Calculated properties

## a-TiO2 with a surface OH coverage of 4.1 per nm², reaction O-H* + Ru(dmpd)2 → O-Ru(dmpd)* + Hdmpd (Ru(dmpd)2 = bis(2,4-dimethylpentadienyl)ruthenium), 1.46 nm² cell, gas at 10 Pa
transition-state theory on rev-vdW-DF2//r2SCAN+rVV10 results
remark: this method missed its lab check on sticking probabilities; an upper limit; one patch of a glass that a learned potential made
log₁₀ of the net reaction rate per surface site (s⁻¹) at 150 °C, side reactions ignored: 1.6
log₁₀ of the net reaction rate per surface site (s⁻¹) at 250 °C, side reactions ignored: 1.3
log₁₀ of the net reaction rate per surface site (s⁻¹) at 350 °C, side reactions ignored: 0.8

## aminated monoclinic HfO2(001), with 3.8 bridging NH2 and 3.8 bridging OH per nm², reaction O-H* + HfCl4 → O-HfCl3* + HCl, 1.06 nm² cell, gas at 10 Pa
transition-state theory on optB88-vdW//r2SCAN+rVV10 results
remark: not checked against measurements; the slab has a lower form
−k_B d ln k_des/d(1/T) of the gaseous product at 250 °C: 0.51 eV
log10[k_des(product) (s⁻¹)] at 250 °C: 10.8

## clean (0001) surface of cobalt, reaction [C5H14NSi]* + CoCp(CO)2 → C5H5* + [C5H14NSi]Co(CO)2* (CoCp(CO)2 = dicarbonyl(cyclopentadienyl)cobalt) at a full inhibitor layer of (dimethylamino)trimethylsilane (bound by SiMe3(NMe2) → SiC5H14N* + ½ H2; 2.0 per nm²), less one molecule per cell,, 1.47 nm² cell
optB88-vdW//r2SCAN+rVV10 results
remark: not checked against measurements; from a constrained structure, not a true saddle
apparent activation energy relative to the separated reactants: -0.09 eV
activation energy E_a referenced to the adsorbed state: 2.63 eV

## bare cubic-phase TaN(100) with a distortion, reaction MoCl5 → MoCl4* + Cl* at a full inhibitor layer of pyridine (bound by pyridine → C5H4N* + ½ H2; 5.2 per nm²), 1.54 nm² cell, gas at 10 Pa
transition-state theory on optB88-vdW//r2SCAN+rVV10 results
remark: not checked against measurements; a product has no bond to the surface, and might desorb; each molecule is taken to wait as the bound ion; from a constrained structure, not a true saddle; its electronic state is in doubt; the ideal slab's distortion is peculiar to this cell; the reference layer relaxed to a lower form; with estimated vibrations
log10 of the rate constant of the reverse reaction in s⁻¹ at 400 °C: 12.3

## OH-terminated hexagonal La2O3(0001) at a coverage of 10.0 OH nm⁻², reaction O-H* + Ru(EtCp)2 → O-Ru(EtCp)* + EtCpH (Ru(EtCp)2 = bis(ethylcyclopentadienyl)ruthenium) at a full inhibitor layer of butanethiol (bound by BuSH + OH* → C4H9S* + H2O; 5.8 per nm²), 1.20 nm² cell, gas at 10 Pa
transition-state theory on optB88-vdW//r2SCAN+rVV10 results
remark: not checked against measurements; crowded by its periodic images; from a constrained structure, not a true saddle; the slab has a lower form; the surface has many forms, and lower ones may exist; with estimated vibrations
log10 of the rate constant from the adsorbed state in s⁻¹ at 250 °C: -108.7

## clean (111) surface of copper, reaction Hf(OiPr)4 → Hf(OiPr)3* + OiPr* (Hf(OiPr)4 = tetraisopropoxohafnium) at a full inhibitor layer of acetic acid (bound by AcOH → C2H3O2* + ½ H2; 6.7 per nm²), less one molecule per cell,, 1.48 nm² cell
r2SCAN+rVV10 results
remark: the inhibitors move aside, over an unknown barrier
net Bader charge of the reacting Cu atom at the TS: 0.25 e
net Bader charge of the reacting Hf atom at the TS: 2.71 e
net Bader charge of the reacting O atom at the TS: -1.15 e

## amorphous Al2O3 with 7.2 OH per nm², reaction C4H7O2* + H2 → nPrCOOH + H* at a full inhibitor layer of butanoic acid (bound by nPrCOOH + OH* → C4H7O2* + H2O; 4.5 per nm²), 1.11 nm² cell
optB88-vdW//r2SCAN+rVV10 results
remark: r2SCAN+rVV10 missed its lab check on layers' densities and losses; a higher saddle may lie on the way; one patch of a glass that a learned potential made; the reference surface relaxed to a lower form; the slab has a lower form
activation energy E_a referenced to the adsorbed state: 2.05 eV
apparent activation energy relative to the separated reactants: 1.94 eV

## clean (110) surface of tungsten, reaction HfCl4 → HfCl3* + Cl* at a full inhibitor layer of CF3C2H4SH (bound by CF3C2H4SH → C3H4SF3* + ½ H2; 6.1 per nm²), 1.48 nm² cell
optB88-vdW//r2SCAN+rVV10 results
remark: not checked against measurements; a higher saddle may lie on the way; an inhibitor lifts off the surface, over an unknown barrier; from a constrained structure, not a true saddle; includes a rearrangement of the surface; the inhibitors move aside, over an unknown barrier; the top may be a constrained point on the way into the layer
apparent activation energy relative to the separated reactants: 2.74 eV
ΔE_TS = E_TS(with inhibitor) − E_TS(without inhibitor), best site on each surface: 5.18 eV

## TiN(100) (clean surface), tricarbonyl(trimethylenemethane)ruthenium adsorbed on a full inhibitor layer of phenol (bound by phenol → C6H5O* + ½ H2; 5.6 per nm²), less one molecule per cell,, 1.78 nm² cell
rev-vdW-DF2//r2SCAN+rVV10 results
remark: not checked against measurements
ΔE_ads for the molecularly adsorbed state (negative = stable): -0.72 eV

## AlN(0001), with NH2 on three in four of the top Al atoms and NH3 on the rest, carrying the product of Mo(MeCp)(CO)2(NO) → Mo(MeCp)(CO)(NO)* + CO, reaction Mo(MeCp)(CO)(NO)* + H2 → MoH(CO)(NO)* + MeCpH, 1.00 nm² cell, gas at 10 Pa
transition-state theory on r2SCAN+rVV10 results
remark: not checked against measurements; other bonds change too; the adsorbed and transition states count from slightly different forms of the surface; the polar slab has an unscreened field; the reference surface relaxed to a lower form
log₁₀ of the net reaction rate per surface site (s⁻¹) at 150 °C, side reactions ignored: -13.3
log₁₀ of the net reaction rate per surface site (s⁻¹) at 250 °C, side reactions ignored: -9.9
log₁₀ of the net reaction rate per surface site (s⁻¹) at 350 °C, side reactions ignored: -7.7
log₁₀ of the net reaction rate per surface site (s⁻¹) at 450 °C, side reactions ignored: -6.2

## bare Pt(111), reaction [C2H3O2]* + Ru(tmm)(CO)3 → [C2H3O2]Ru(tmm)(CO)2* + CO (Ru(tmm)(CO)3 = tricarbonyl(trimethylenemethane)ruthenium) at a full inhibitor layer of acetic acid (bound by AcOH → C2H3O2* + ½ H2; 7.2 per nm²), 1.67 nm² cell, gas at 10 Pa
transition-state theory on optB88-vdW//r2SCAN+rVV10 results
remark: not checked against measurements; an unconfirmed saddle; with estimated vibrations
log₁₀ of the net reaction rate per surface site (s⁻¹) at 150 °C, side reactions ignored: -19.6
log₁₀ of the net reaction rate per surface site (s⁻¹) at 250 °C, side reactions ignored: -16.2
log₁₀ of the net reaction rate per surface site (s⁻¹) at 350 °C, side reactions ignored: -13.9

## clean (111) surface of iridium, reaction Ru(EtCp)2 → Ru(EtCp)* + EtCp* (Ru(EtCp)2 = bis(ethylcyclopentadienyl)ruthenium), 1.02 nm² cell
r2SCAN+rVV10 results
remark: not checked against measurements
ΔE_r for forming the adsorbed products from the non-interacting reactants, with the surface annealed: -3.47 eV

## Si0.5Ge0.5(100)-(2×1) slab with one H adsorbed on each atom of the surface dimers, reaction MoO2Cl2 → MoO2Cl2* (in which the surface's Ge-Si bond parts), 1.22 nm² cell
optB88-vdW//r2SCAN+rVV10 results
remark: not checked against measurements; a structure isn't fully relaxed; one random arrangement of the alloy
ΔE_r for forming the adsorbed products from the non-interacting reactants, with the surface annealed: -1.13 eV

## amorphous MoO3 with 4.1 OH per nm² (a model of molybdenum's native oxide), reaction O-H* + Ru(tmm)(CO)3 → O-Ru(CO)3(tmm·H)* (Ru(tmm)(CO)3 = tricarbonyl(trimethylenemethane)ruthenium) at a full inhibitor layer of pyridine (bound by pyridine → C5H4N* + H*; 2.0 per nm²), 1.46 nm² cell, gas at 10 Pa
transition-state theory on optB88-vdW//r2SCAN+rVV10 results
remark: not checked against measurements; a structure isn't fully relaxed; from a constrained structure, not a true saddle; one patch of a glass that a learned potential made; with estimated vibrations
Arrhenius activation energy referenced to the adsorbed state at 250 °C: 0.85 eV
log10 of the rate constant from the adsorbed state in s⁻¹ at 250 °C: 5.0
log10(forward TOF / s⁻¹) at 250 °C, without the back reaction: 0.6

## Mo(110) + (2×1)-O(3-fold hollow) at θ = 1/2, tetrakis(dimethylamido)hafnium adsorbed on a full inhibitor layer of butanethiol (bound by BuSH → C4H9S* + ½ H2; 5.0 per nm²), 1.82 nm² cell
r2SCAN+rVV10 results
remark: not checked against measurements
ΔE_ads for the molecularly adsorbed state (negative = stable): -0.72 eV

## a-Si3N4 slab terminated by NH2 (4.3 nm⁻²) and NH (4.3 nm⁻²), reaction N-H* + HfCl4 → N-HfCl3* + HCl at a full inhibitor layer of octylphosphonic acid (bound by OctPO3H2 + NH2* → PC8H18O3* + NH3; 4.3 per nm²), 1.16 nm² cell, gas at 10 Pa
transition-state theory on r2SCAN+rVV10 results
remark: not checked against measurements; from a constrained structure, not a true saddle; its edge-sharing tetrahedra may be unusually reactive; one patch of a glass that a learned potential made; the slab has a lower form; with estimated vibrations
log10 of the frequency factor for reaction of the adsorbed molecule in s⁻¹ at 250 °C: 10.8
log10 of the rate constant from the adsorbed state in s⁻¹ at 250 °C: -23.5

## a-SiO2 with a surface OH coverage of 4.1 per nm², reaction O-[C3H9Si]* + ZrCp(NMe2)3 → O-Zr(C5H5)(NMe2)2* + [C3H9Si]NMe2 (ZrCp(NMe2)3 = (cyclopentadienyl)tris(dimethylamido)zirconium) at a full inhibitor layer of (dimethylamino)trimethylsilane (bound by SiMe3(NMe2) + H* → SiC3H9* + C2H7N; 2.8 per nm²), less one molecule per cell,, 1.45 nm² cell, gas at 10 Pa
transition-state theory on ωB97M-V//r2SCAN+rVV10 results
remark: not checked against measurements; a higher saddle may lie on the way; from a constrained structure, not a true saddle; one patch of a glass that a learned potential made; the slab has a lower form; with estimated vibrations
log10 of the rate constant from the adsorbed state in s⁻¹ at 250 °C: -13.3

## clean C54-TiSi2(001) surface, reaction C5H7O2* + H2O → Hacac + OH* at a full inhibitor layer of acetylacetone (enol) (bound by Hacac → C5H7O2* + H*; 2.6 per nm²), 1.57 nm² cell
optB88-vdW//r2SCAN+rVV10 results
remark: r2SCAN+rVV10 missed its lab check on layers' densities and losses; a structure isn't fully relaxed; the slab has a lower form
E(adsorbed products) − E(separated reactants): -0.19 eV
desorption energy of the gaseous by-product: 1.75 eV

## clean (0001) surface of ruthenium, HfCl4 adsorbed on a full inhibitor layer of butyl(dimethylamino)dimethylsilane (bound by SiMe2(nBu)(NMe2) → SiC8H20N* + ½ H2; 1.9 per nm²), less one molecule per cell,, 1.57 nm² cell, gas at 10 Pa
transition-state theory on optB88-vdW//r2SCAN+rVV10 results
remark: not checked against measurements; with estimated vibrations
log10 θ_mol,eq (fractional, non-reactive) at 250 °C: 0.0

## wurtzite CoO(0001) with 5.7 bridging OH per nm² (a model of cobalt's native oxide), carrying the product of O-H* + Mo(NMe2)4 → O-Mo(NMe2)3* + HNMe2, H2 adsorbed, 1.40 nm² cell
transition-state theory on optB88-vdW//r2SCAN+rVV10 results
remark: not checked against measurements; the precursor's own reaction is doubtful; the reference surface relaxed to a lower form; this method nearly closes the oxide's gap
base-10 logarithm of the rate constant for desorption of the intact molecule in s⁻¹ at 450 °C: 13.2

## Si(100)-(2×1) with one Si–NH2 and one Si–H per dimer and all Si–NH2 sites along the same edge of the row, bis(ethylcyclopentadienyl)ruthenium adsorbed on a full inhibitor layer of butanethiol (bound by BuSH + NH2* → C4H9S* + NH3; 3.4 per nm²), less one molecule per cell,, 1.18 nm² cell
r2SCAN+rVV10 results
remark: crowded by its periodic images
shortest distance from the molecule's Ru to an inhibitor's H: 3.13 Å
vertical position of the precursor's Ru atom relative to the topmost non-hydrogen atom of the unperturbed layer, positive above: -0.4 Å

## amorphous WO3 with 4.1 OH per nm² (a model of tungsten's native oxide), reaction O-[C6H11]* + MoCl5 → O-MoCl4* + [C6H11]Cl at a full inhibitor layer of 3-hexyne (bound by hexyne + H* → C6H11*; 2.7 per nm²), less one molecule per cell,, 1.46 nm² cell, gas at 10 Pa
transition-state theory on HSE06-D3(BJ)//r2SCAN+rVV10 results
remark: not checked against measurements; a higher saddle may lie on the way; from a constrained structure, not a true saddle; its electronic state is in doubt; may be too low, as electrons probably enter the slab's coarsely sampled conduction band; one patch of a glass that a learned potential made; with estimated vibrations
log10 of the rate constant from the adsorbed state in s⁻¹ at 400 °C: -13.4

## amorphous RuO2 film on Ru(0001) bearing 3.8 OH/nm² (model of the native oxide on Ru), reaction O-H* + Ru(chd)(CO)3 → O-Ru(CO)3(chd·H)* (Ru(chd)(CO)3 = tricarbonyl(1,3-cyclohexadiene)ruthenium), 1.57 nm² cell
rev-vdW-DF2//r2SCAN+rVV10 results
remark: not checked against measurements; its electronic state is in doubt; one patch of a glass that a learned potential made; other bonds change too
E(adsorbed products) − E(separated reactants): -0.56 eV

## a-Ta2O5 with a surface OH coverage of 4.7 per nm², reaction O-H* + MoCp2H2 → O-MoH2(C5H5)* + CpH (MoCp2H2 = bis(cyclopentadienyl)dihydridomolybdenum), 1.27 nm² cell
optB88-vdW//r2SCAN+rVV10 results
remark: r2SCAN+rVV10 missed its lab check on barriers; one patch of a glass that a learned potential made; the slab has a lower form
activation energy E_a referenced to the adsorbed state: 2.10 eV
apparent activation energy relative to the separated reactants: 0.64 eV